Computed values

## amorphous In-Zn oxide (In:Zn = 1:5), O atom (bonded to 4 Zn; 3.13 Å from the defect) at an O vacancy (charge 0; the missing O was bonded to 2 In and 2 Zn; nearest metals In at 1.2 Å, Zn at 2.0 Å, In at 2.5 Å, Zn at 2.7 Å and Zn at 3.6 Å)
DFT-r2SCAN results
remark: not checked against measurements; a learned potential made the glass; with the core hole its sign may differ
initial-state O 1s binding-energy shift (relative to its element's mean in the defect-free film): 0.14 eV
initial-state O 1s binding-energy shift (relative to the same atom without the defect): 0.11 eV

## α-cristobalite SiO2(101) with 4.9 single silanols per nm², etch step (*O)3Si(CH3) + Cl(g) → (*O)3Si(CH2•) + HCl(g) (Cl• taking H), 1.63 nm² cell
HSE06-D3(BJ)//r²SCAN+rVV10 results
remark: this method missed its lab check on barriers; semilocal DFT tends to lower or remove radicals' barriers; the product is barely a minimum
reverse barrier (from the adsorbed products): 0.05 eV

## entrance-channel complex of the gas-phase Al(C$_{2}$H$_{5}$)(OH)$_{2}$ + H$_{2}$O → Al(OH)$_{3}$ + C$_{2}$H$_{6}$ protolysis, multiplicity = 1
r²SCAN-D4//ωB97X-D3(BJ) results
remark: not checked against measurements
enthalpy at 298 K relative to the separated reactants: -82.2 kJ/mol

## silicon carbide [F$\bar{4}$3m, no. 216], Si_i at the C core of the Lomer edge dislocation, Burgers vector 1/2⟨110⟩, line along ⟨110⟩, glide plane (001), core structure: 5/7 ring, one defect per 12.3 Å of line
DFT-r2SCAN results
remark: this method missed its lab check in Si; may be much too strong, as the cell's other dislocations add to the shear; an electronic state is unsure; the crystal between the cell's cores is strongly sheared
binding energy to the dislocation (positive if they attract, Fermi level at mid-gap, charge 0 at the core and +3 in the bulk): 4.02 eV
binding energy to the dislocation (positive if they attract, charge +2): 3.85 eV
binding energy to the dislocation (positive if they attract, charge +1): 4.51 eV
binding energy to the dislocation (positive if they attract, charge 0): 5.56 eV

## trilayer MoS$_{2}$/MoS$_{2}$/WS$_{2}$ (AbA/BaB/AbA, bottom layer first), atomic planes listed from the bottom, A/B/C for anions, layers strained to share one in-plane unit cell
rev-vdW-DF2 results
remark: not checked against measurements; this method probably binds layers somewhat too strongly
interlayer binding energy (per interface): 22.77 meV/Å²

## amorphous indium zinc oxide with an atomic In:Zn ratio of 1:3, O atom (bonded to 2 In and 2 Zn at 1.98 to 2.23 Å), melt-quench model no. 7, without defects
r²SCAN with semicore states results
remark: such values missed their lab check; a learned potential made the glass
quadrupole coupling C_Q of ¹⁷O: 2.02 MHz

## Al$_{2}$O$_{3}$/Al$_{0.25}$Ga$_{0.75}$N(0001) interface with a nearby aluminum vacancy, 3.4 Å into Al$_{0.25}$Ga$_{0.75}$N from interface 1, Ga-face Al$_{0.25}$Ga$_{0.75}$N (0001) / Al$_{2}$O$_{3}$, 4-fold N coordination
DFT-r2SCAN results
remark: one site in one model; a broken-symmetry spin state; the same calculation in HSE06 missed its lab check
effective correlation energy U (charge 0): 0.74 eV

## amorphous oxide with a metal composition of In:Ga:Zn = 2:1:3, Ga atom (neighbours O at 1.85, 1.93, 1.94 and 2.05 Å; H at 1.65 Å; nearest metal Zn at 2.70 Å; 1.65 Å from the defect) at interstitial H (charge -1; as H on metal; nearest metals Ga at 1.6 Å, In at 1.9 Å, Zn at 2.7 Å, Zn at 3.0 Å and Ga at 3.2 Å)
HSE06 ΔSCF on r²SCAN geometries results
remark: not checked against measurements; a learned potential made the glass; usually not the lowest form at this charge; without the cell's charged background, about 0.2 eV higher per unit of positive charge
core-level Ga 2p binding-energy shift (relative to its element's mean in the defect-free film): -0.33 eV

## Al impurity replacing Hf at the 180° DW on (010) in the polar o-phase (Pca2_1) of HfO$_{2}$, tetragonal pattern retained, polar layers in registry, -1% biaxial strain perpendicular to the polar axis, charge state -1, defect at fractional (0, 0, 0) of the non-polar parent, 53 Å² of wall area per defect
LDA on r²SCAN+rVV10 geometries results
remark: not checked against measurements; the wall slides freely from some places; the wall is held partway through a step, so it depends on the defects' spacing; uncorrected for its images' field, which can attract the wall
binding energy to the wall (positive if they attract): 0.311 eV

## β-Ga2O3 [C2/m], Ca on Ga's site next to Li on Ga's site, charge -1, on the Ga site with 4 O at 1.84 to 1.87 Å and the Ga site with 6 O at 1.94 to 2.07 Å, atom: Ca with 7 O at 2.16 to 2.89 Å, part of the defect
DFT-r2SCAN results
Bader charge of Ca (ground state): 1.58 e

## monoclinic hafnium oxide, W–vacancy defect pair (W$_{\mathrm{Hf}}$–v$_{\mathrm{O}}$), charge state -1, total spin 3/2, O site with CN = 3 (avg. O–Hf 2.08 Å), point group ≈ C1
DFT-HSE06 results
net spin on all the Hf atoms: 0.22 electrons
net spin on all the O atoms: 0.59 electrons
net spin on all the W atoms: 2.19 electrons

## rock salt Zn0.67Mg0.33O with Ce on 4.17% of the cation sites and compensating vacancies on 4.17% of the cation sites, stress-free, one quasi-random Zn28Mg16Ce2O48 cell
r²SCAN+rVV10 results
mean Bader charge of Zn: 1.32 e
mean Bader charge of Mg: 1.75 e
mean Bader charge of Ce: 2.29 e
mean Bader charge of O: -1.45 e

## amorphous gallium zinc oxide with an atomic Ga:Zn ratio of 1:1, Ga atom (bonded to 4 O; 2.89 Å from the defect) at an O vacancy (charge +2; the missing O was bonded to 2 Ga and 1 Zn; nearest metals Zn at 1.5 Å, Ga at 2.1 Å, Ga at 2.9 Å, Zn at 3.1 Å and Ga at 3.3 Å)
LAK on r²SCAN geometries results
remark: such values missed their lab check; a learned potential made the glass; includes a lasting rearrangement of the glass
quadrupole coupling C_Q of ⁷¹Ga: -17.6 MHz

## a-HfO$_{2}$/a-SiO$_{2}$ interface with a nearby oxygen vacancy, 0.6 Å into the amorphous HfO2 from interface 2, total charge 0, reaction: the O vacancy + H2 → 2 H on its cations
DFT-HSE06 results
remark: one path at one site in one model; not checked against measurements
forward barrier: 0.45 eV
reverse barrier: 2.13 eV
reaction energy (final less initial state): -1.69 eV

## TS3 structure on the Zr–O cleavage pathway of Zr(OH)$_{2}$F-OZr(OH)$_{3}$ (a molecular model of ZrO$_{2}$) reacting with H$_{3}$PO$_{4}$ in water, 3 further explicit waters, etchant at 1 mol/L, a path on which the metal first binds the new group; at this point: Zr-O breaks
B3LYP-D4/C-PCM results
Zr-O distance (bond to the leaving group): 3.250 Å
magnitude of the imaginary frequency: 83 cm-1

## wurtzite aluminum nitride, Zn–Zn defect pair (Zn$_{\mathrm{Al}}$–Zn$_{\mathrm{Al}}$), Q = -1, S = 1/2, point group ~Cs
r²SCAN on HSE06 geometries results
net spin on all the Al atoms: 0.00 electrons
net spin on all the N atoms: 0.90 electrons
net spin on all the Zn atoms: 0.09 electrons